Simulation summary

Task: estimate the TASK on r2SCAN geometries result for Br-doped ZnSe (F-43m, 3.4×10²⁰ cm⁻³, 1.56% of Se sites substituted) (periodic array of neutral dopants, at the undoped r2SCAN lattice, no spin-orbit coupling) (remark: the same calculation in HSE06 missed its lab check).
Answer: Burstein–Moss shift of the undoped host at the same electron concentration in the rigid-band approximation 0.845 eV, rigid-band conductivity effective mass of the pure host at the same free-electron density 0.321 m0 and ħω_p (unscreened, undoped host in the RBA, equal electron density) 1.22 eV

Q: What does TASK on r2SCAN+rVV10 geometries give for γ-polytype InSe (R3m) where As occupies 6.25% of the Se sites, dopant density 1.1 × 10²¹ cm⁻³ (bulk layered crystal, periodic array of neutral dopants, site beside 3 In (in its layer's lower half, along z), at the undoped r2SCAN+rVV10 lattice, site symmetry 3m, no spin-orbit coupling) (remark: the same calculation in HSE06 missed its lab check; another form is close in energy, and other methods may prefer it)?
A: The shift of the absorption edge to higher energy is 0.562 eV.

Q: What does r2SCAN give for P63mc InN containing 2.0×10²¹ cm⁻³ of Si_In substitutional defects (6.25% of In sites) (periodic array of neutral dopants, at the undoped r2SCAN lattice, no spin-orbit coupling) (remark: the same calculation in HSE06 missed its lab check)?
A: The Burstein–Moss shift of the undoped host at the same electron concentration in the rigid-band approximation is 2.332 eV, the rigid-band conductivity effective mass of the pure host at the same free-electron density is 0.576 m0 and the ħω_p (unscreened, undoped host in the RBA, equal electron density) is 2.19 eV.

Task: estimate the r2SCAN result for c-Ge (Fd-3m) at a substitutional Mg doping level of 3.4×10²⁰ cm⁻³ (atomic fraction 0.781%) (periodic array of neutral dopants, at the undoped r2SCAN lattice, no spin-orbit coupling, conduction band edge taken at L) (remark: the same calculation in HSE06 missed its lab check).
Answer: optical band gap widening of the undoped host with the same number of holes in the rigid-band model 0.637 eV, hole optical mass from rigid-band filling of the pure host to the same carrier concentration 0.287 m0 and unscreened plasma energy of the undoped host in the rigid-band approximation at the same hole concentration 1.81 eV

Q: What does HSE06 on r2SCAN geometries give for InSb (F-43m) with Si on 3.12% of the Sb sites (4.5×10²⁰ cm⁻³) (periodic array of neutral dopants, at the undoped r2SCAN+rVV10 lattice, no spin-orbit coupling) (remark: this method missed its lab check)?
A: The optical band gap widening of the undoped host with the same number of holes in the rigid-band model is 0.402 eV, the hole optical mass from rigid-band filling of the pure host to the same carrier concentration is 0.370 m0 and the unscreened plasma energy of the undoped host in the rigid-band approximation at the same hole concentration is 1.30 eV.